Computed values

Task: estimate the r2SCAN on HSE06 geometries result for Se(O) in alpha-alumina (charge +1, spin 1/2, about C2 symmetry) (remark: this charge is never the stable one).
Answer: total spin population on the Al atoms 0.05 electrons, total spin population on the O atoms 0.38 electrons and total spin population on the Se atoms 0.58 electrons